Calculated properties

HfAgGe2 (P4/nmm), (100) surface, 9.6 Å film / rev-vdW-DF2 (remark: doubtful: it includes the strain energy of another functional's geometry) / γ_surf: 1.69 J/m^2
hexagonal Sn3Ni2RhLa3 (10-10) (P-62m), 6.4 Å thin film / SevenNet-0 (machine-learned potential) / γ_surf: 0.82 J/m^2